| Crystal | Space group | Case | Functional | WF [eV] |
|---|---|---|---|---|
| intermetallic YTiNbIr2 (100) surface | No. 119 | 8.6-Å-thick slab | HSE06 hybrid DFT | 3.99 |
| tantalum vanadium carbide (TaV5C4) | No. 12 | (100) surface, 12.3-Å-thick slab | DFT (PBEsol) | 4.45 |